Task: estimate the PET-OMat-S (machine-learned potential) result for a neutral bromine-on-chlorine antisite defect (site 1 of 3) in Tl5RbCl5Br in Pmmm (relative to the pure elements, supercell of 24 atoms).
Answer: ΔEf 0.36 eV

Task: estimate the MACE-MPA-0 (machine-learned potential) result for a neutral oxygen vacancy (5-fold site) in LaYAl2O6 in R32 (relative to the pure elements, supercell of 40 atoms).
Answer: ΔEf 6.45 eV

Q: What does GGA-PBE give for a neutral sulfur-on-platinum antisite defect in SnPtS3Se in Ima2 (relative to the pure elements, supercell of 24 atoms)?
A: The ΔEf is 2.85 eV.

Task: estimate the GGA-PBE result for neutral interstitial germanium in Ge3Si in R-3m (32-atom cell, Si-rich growth conditions).
Answer: ΔEf 3.01 eV

Task: estimate the GGA-PBE result for a neutral iridium vacancy in iridium(IV) oxide (IrO2) in P4_2/mnm (24-atom cell, Ir-rich growth conditions) (remark: doubtful: it includes the strain energy of another functional's geometry).
Answer: ΔEf 2.71 eV

Q: What does GGA-PBE give for a neutral C vacancy (site 4 of 4) in Hf2TaNbC4 in C2/m (32-atom cell, from the pure elements) (remark: doubtful: it relaxed to a cell whose proportions differ from the given one's by over 8%)?
A: The ΔEf is 1.14 eV.

Task: estimate the GGA-PBE result for a neutral iron vacancy in C15 HfFe2 in Fd-3m (24-atom cell, Fe-rich growth conditions).
Answer: ΔEf 2.99 eV

Q: What does r²SCAN+D3(BJ)-ATM give for a neutral O vacancy (next to 1 Hf and 3 Mg) in Mg4HfTiO8 in C2/m (28-atom cell, from the pure elements) (remark: doubtful: it includes the strain energy of another functional's geometry)?
A: The ΔEf is 7.10 eV.

Q: What does PET-OMat-S (machine-learned potential) give for a neutral antimony-on-gallium antisite defect (site 3 of 4) in Ga4AlSb5 in Cm (relative to the pure elements, supercell of 30 atoms)?
A: The ΔEf is 1.58 eV.

Task: estimate the r²SCAN+D4 result for a neutral Zn-on-Cd antisite (site 2 of 2) in ZnCd5Te6 in P31m (36-atom cell, from the pure elements) (remark: doubtful: it includes the strain energy of another functional's geometry).
Answer: ΔEf 0.02 eV

Q: What does revPBE give for a neutral molybdenum vacancy in HfMoN2 in P-6m2 (relative to the pure elements, supercell of 36 atoms) (remark: doubtful: it includes the strain energy of another functional's geometry)?
A: The ΔEf is -1.16 eV.

Q: What does LDA give for a neutral Se-on-Sn antisite (site 4 of 4) in Sn4GeSeTe4 in Cm (30-atom cell, from the pure elements) (remark: doubtful: it includes the strain energy of another functional's geometry)?
A: The ΔEf is 1.26 eV.